Simulation summary

Task: estimate the PBEsol ΔSCF on r2SCAN geometries result for a Hf atom (bonded to 6 O at 2.04 to 2.50 Å and 1 N at 2.22 Å; bonded to the added N; 3.0 Å into the amorphous HfO2 from the electrode's outer plane) at interstitial N (0.9 Å outside the electrode's outer plane) in a stack of pair of Pt(111) electrodes separated by amorphous HfO₂ (remark: atoms' shifts narrowly missed their lab check; one small model of the interface; the stack has a lower, rebuilt form; the shift's zero is unsure by a few tenths of an eV; the frozen core made Hf's shifts 21% too large in test molecules).
Answer: ΔEB(Hf 4f) relative to the mean EB 3 to 5.5 Å from the metal in amorphous HfO₂ without the defect -0.29 eV, Hf 4f ΔBE, initial-state part (ref. mean line 3–5.5 Å from the metal in defect-free a-HfO₂) -0.02 eV and Hf 4f final-state shift relative to the mean line of defect-free amorphous HfO₂ between 3 and 5.5 Å from the metal -0.27 eV

Q: What does HSE06 ΔSCF on r2SCAN geometries give for a niobium-on-hafnium substitution complexed with an oxygen vacancy in monoclinic hafnia (charge +1, on the O site with 4 Hf at 2.14 to 2.25 Å, atom: Hf with 6 O at 2.04 to 2.20 Å, 2.2 Å from the defect) (remark: such values missed their lab check, which had only other elements; the frozen core may make Hf's shifts 10 to 20% too large)?
A: The Hf 4f core-level shift (CLS) referenced to the ideal bulk crystal is -0.19 eV.

Task: estimate the PBEsol ΔSCF on r2SCAN geometries result for a Hf atom (bonded to 7 O at 1.97 to 2.34 Å; bonded to the added O; 2.8 Å into the monoclinic HfO2(010) from the electrode's outer plane) at interstitial O (3.8 Å into the monoclinic HfO2(010) from the electrode's outer plane) in a stack of Mo(110)/m-HfO₂(010)/Mo(110) stack with 5.6 extra O atoms per nm² (remark: atoms' shifts narrowly missed their lab check; one small model of the interface; includes a wider rearrangement of the stack; atoms move off their sites; a final state screened by an electron from the metal, up to 1 eV under the poorly screened one; the shift's zero is unsure by a few tenths of an eV; the frozen core made Hf's shifts 21% too large in test molecules).
Answer: Hf 4f CLS vs. the average BE 3–5.5 Å from the metal in defect-free m-HfO₂(010) -0.36 eV, initial-state part of the Hf 4f XPS chemical shift, measured from the mean line position 3–5.5 Å away from the metal in (010)-oriented monoclinic HfO₂ with the defect absent -0.10 eV and Hf 4f core-level shift due to final-state effects, taking as reference the mean line 3 to 5.5 Å from the metal in the defect-free monoclinic HfO₂(010) film -0.26 eV

Q: What does HSE06 ΔSCF on r2SCAN geometries give for a hafnium-on-lanthanum substitution complexed with an oxygen vacancy in hexagonal lanthana (P3̄m1, #164) (charge +3, on the O site with 4 La at 2.37 to 2.45 Å, atom: Hf with 6 O at 2.12 to 2.16 Å, part of the defect) (remark: such values missed their lab check, which had only other elements; the frozen core may make Hf's shifts 10 to 20% too large)?
A: The Hf 4f BE shift referenced to the hafnium-on-lanthanum defect with charge +1 is 0.07 eV.

Task: estimate the PBEsol ΔSCF on r2SCAN geometries result for an yttrium-on-hafnium substitution complexed with a hydrogen interstitial defect in ordered Hf₀.₅Zr₀.₅O₂ (Pc, #7) (polar orthorhombic phase, Hf and Zr in alternate (001) planes, charge -2, atom: Hf with 7 O at 2.08 to 2.37 Å and 1 H at 2.09 Å, 2.1 Å from the defect) (remark: such values missed their lab check, which had only other elements; the frozen core may make Hf's shifts 10 to 20% too large).
Answer: Hf 4f core-level shift (CLS) referenced to the ideal bulk crystal -0.32 eV

Task: estimate the LAK ΔSCF on r2SCAN geometries result for a Hf atom (bonded to 6 O at 2.01 to 2.74 Å and 1 W at 3.22 Å; 2.0 Å from the defect's centre; 2.6 Å into the monoclinic HfO2(010) from the electrode's outer plane) at an O vacancy (1.9 Å into the monoclinic HfO2(010) from the electrode's outer plane) in a stack of W(110)/m-HfO₂(010)/W(110) stack with 5.6 extra O atoms per nm² (remark: atoms' shifts narrowly missed their lab check; one small model of the interface; a final state screened by an electron from the metal, up to 1 eV under the poorly screened one; the shift's zero is unsure by a few tenths of an eV; the frozen core made Hf's shifts 21% too large in test molecules).
Answer: Hf 4f CLS vs. the average BE 3–5.5 Å from the metal in defect-free m-HfO₂(010) -0.86 eV

Task: estimate the HSE06 ΔSCF on r2SCAN geometries result for a hafnium-on-zirconium substitution complexed with a magnesium-on-zirconium substitution in m-zirconium dioxide (charge -2, atom: Hf with 7 O at 2.08 to 2.27 Å, part of the defect) (remark: such values missed their lab check, which had only other elements; the frozen core may make Hf's shifts 10 to 20% too large).
Answer: Hf 4f BE shift referenced to the hafnium-on-zirconium defect with charge 0 -0.38 eV

Q: What does r2SCAN ΔSCF on HSE06+D3(BJ) geometries give for a Hf atom (bonded to 5 O at 2.00 to 2.29 Å and 1 Hf at 3.79 Å; 2.0 Å from the defect's centre; 5.5 Å into the amorphous HfO2 from the interface) at an O vacancy (charge 0; 4.2 Å into the amorphous HfO2 from the interface) in a stack of amorphous HfO2 on monolayer WS2 (remark: atoms' shifts narrowly missed their lab check; one small model of the interface; the frozen core made Hf's shifts 21% too large in test molecules)?
A: The EB(Hf 4f, with defect) − EB(Hf 4f, same atom without defect) is -0.48 eV.